Simulation summary

formula, space group, case, method, calculated band gap [eV]
Ba2Ta2O7, Imma, +1.2% shear strain between [001] and [010], optB88-vdW, 3.1